MoO3-II in P21/m, F on O's site, site 2e at 0.6 0.25 0.18 by r2SCAN+rVV10 with HSE06 band edges (remark: further charges may be stable) => zero phonon line (hole capture at charge 0) 2.13 eV, relaxation energy (hole capture at charge 0) 0.54 eV, mean phonon energy (hole capture at charge 0) 88 meV, lower bound on the Huang Rhys factor (hole capture at charge 0) 6.2, classical barrier to nonradiative capture (hole capture at charge 0) 1.16 eV, emission peak if radiative (hole capture at charge 0) 1.59 eV
Sr2ZnP2 in #36, point defect P(Zn) by r2SCAN+rVV10 with HSE06 band edges (remark: further charges may be stable) => zero phonon line (electron capture at charge 0) 0.93 eV, relaxation energy (electron capture at charge 0) 0.40 eV, mean phonon energy (electron capture at charge 0) 25 meV, lower bound on the Huang Rhys factor (electron capture at charge 0) 16.1, classical barrier to nonradiative capture (electron capture at charge 0) 0.17 eV, emission peak if radiative (electron capture at charge 0) 0.53 eV
LiMg4Os2H13 in #194, point defect Va(Mg), site 4e at 0 0 0.15 by r2SCAN with HSE06 band edges (remark: further charges may be stable) => zero phonon line (electron capture at charge +2) 2.73 eV, relaxation energy (electron capture at charge +2) 1.70 eV, mean phonon energy (electron capture at charge +2) 65 meV, classical barrier to nonradiative capture (electron capture at charge +2) 0.16 eV, emission peak if radiative (electron capture at charge +2) 1.03 eV, emission width at 300 K (electron capture at charge +2) 0.85 eV
Mg2GeO4 in Imma, interstitial Ge by r2SCAN with HSE06 band edges (remark: further charges may be stable) => zero phonon line (hole capture at charge +2) 3.05 eV, relaxation energy (hole capture at charge +2) 2.55 eV